DFT results

bare Co(0001), surface Co atom (bonded to 9 Co, and to Cl of the adsorbate; level with the adsorbate-free surface's top heavy atom; one of 11 alike) beside reacted SnCl4 (split into Sn (on Co) and 4 × Cl (on Co)), coverage 1.19 per nm²; r²SCAN ΔSCF on r²SCAN+rVV10 geometries (remark: its lab check passed, but had no case like this; other products may be lower; about the mean of a spin-split line); Co 2p3/2 chemical shift referenced to the substrate's own Co 2p3/2 line -0.14 eV; Co 2p3/2 initial-state shift vs. the substrate line -0.13 eV; final-state relaxation term in BE(Co 2p3/2) − BE(substrate Co 2p3/2) -0.01 eV